Calculated properties

We ran BEEF-vdW on rev-vdW-DF2 geometries on an ordered monolayer of the thiol C11H22S (R-SH → RS* + ½ H2, R = undec-10-enyl) on clean Ta(110) single-crystal surface (4.35 × 10¹⁴ molecules/cm², 1 per cell) (remark: not checked against measurements) and found that its reaction energy per molecule (from the uncoated surface and the gas, negative if favourable) is -3.23 eV and its work function of the uncoated surface is 5.01 eV. When an ordered monolayer of the phosphonic acid C12H11O3P (R-PO(OH)2 → RPO3H* + ½ H2, R = biphenyl-4-yl) on bare Pt(111) (3.75 molecules per nm², 1 per cell) is calculated with optB88-vdW on rev-vdW-DF2 geometries (remark: not checked against measurements), the reaction energy per molecule (from the uncoated surface and the gas, negative if favourable) is -1.83 eV. We ran optB88-vdW on rev-vdW-DF2 geometries on an ordered monolayer of the phosphonic acid C6H7O3P (R-PO(OH)2 → RPO3H* + H*, R = phenyl, H* on a surface anion) on bare AlN(10-10) (4.32 molecules per nm², 2 per cell) (remark: not checked against measurements; protons moved, so the layer isn't quite the equation's product; the molecules pull a cation off the surface, and may etch it) and found that its reaction energy per molecule (from the uncoated surface and the gas, negative if favourable) is -6.23 eV. We ran optB88-vdW on rev-vdW-DF2 geometries on an ordered monolayer of the thiol C12H26S (R-SH → RS* + ½ H2, R = dodecyl) on bare Pd(111) (5.09 molecules per nm², 1 per cell) (remark: not checked against measurements; r2SCAN+rVV10's magnetism here may be an artefact) and found that its reaction energy per molecule (from the uncoated surface and the gas, negative if favourable) is -2.66 eV. When an ordered monolayer of the thiol C6H6S (R-SH → RS* + ½ H2, R = phenyl) on bare WC(0001), ending in W (4.55 × 10¹⁴ molecules/cm², 2 per cell) is calculated with optB88-vdW on rev-vdW-DF2 geometries (remark: not checked against measurements), the reaction energy per molecule (from the uncoated surface and the gas, negative if favourable) is -2.77 eV. When an ordered monolayer of the thiol C6H6S (R-SH → RS* + ½ H2, R = phenyl) on bare NiAl(110) (4.33 molecules per nm², 2 per cell) is calculated with optB88-vdW on rev-vdW-DF2 geometries (remark: not checked against measurements), the reaction energy per molecule (from the uncoated surface and the gas, negative if favourable) is -1.46 eV. We ran optB88-vdW on rev-vdW-DF2 geometries on an ordered monolayer of the phosphonic acid C6H7O3P (R-PO(OH)2 → RPO3* + H2, R = phenyl) on bare Rh(111) (4.02 molecules per nm², 2 per cell) (remark: not checked against measurements) and found that its reaction energy per molecule (from the uncoated surface and the gas, negative if favourable) is -1.42 eV. We ran optB88-vdW on rev-vdW-DF2 geometries on an ordered monolayer of the phosphonic acid C4H11O3P (R-PO(OH)2 → RPO3* + H2, R = butyl) on clean Ag(111) single-crystal surface (3.97 × 10¹⁴ molecules/cm², 2 per cell) (remark: not checked against measurements) and found that its reaction energy per molecule (from the uncoated surface and the gas, negative if favourable) is -0.27 eV. We ran BEEF-vdW on rev-vdW-DF2 geometries on an ordered monolayer of the alcohol C4H10O (R-OH → RO* + ½ H2, R = butyl) on pristine TiN(100) (3.2 × 10¹⁴ molecules/cm², 2 per cell) (remark: not checked against measurements) and found that its reaction energy per molecule (from the uncoated surface and the gas, negative if favourable) is -1.34 eV and its work function of the uncoated surface is 3.14 eV. We ran r²SCAN+rVV10 on rev-vdW-DF2 geometries on an ordered monolayer of the sulfonic acid C10H5F17O3S (R-SO3H → RSO3* + ½ H2, R = 1H,1H,2H,2H-perfluorodecyl) on bare RuAl(110) (2.66 molecules per nm², 1 per cell) (remark: not checked against measurements; r2SCAN+rVV10's magnetism here may be an artefact) and found that its reaction energy per molecule (from the uncoated surface and the gas, negative if favourable) is -2.61 eV and its work function of the uncoated surface is 4.81 eV. We ran BEEF-vdW on rev-vdW-DF2 geometries on an ordered monolayer of the sulfonic acid C4H10O3S (R-SO3H → RSO3* + ½ H2, R = butyl) on clean Ir(111) single-crystal surface (4.49 × 10¹⁴ molecules/cm², 2 per cell) (remark: not checked against measurements; a thicker slab probably binds a little more strongly) and found that its reaction energy per molecule (from the uncoated surface and the gas, negative if favourable) is -0.73 eV. We ran optB88-vdW on rev-vdW-DF2 geometries on an ordered monolayer of the alcohol C10H5F17O (R-OH → RO* + ½ H2, R = 1H,1H,2H,2H-perfluorodecyl) on bare Al(111) (3.63 molecules per nm², 1 per cell) (remark: not checked against measurements; a thicker slab binds a little more weakly) and found that its reaction energy per molecule (from the uncoated surface and the gas, negative if favourable) is -2.23 eV.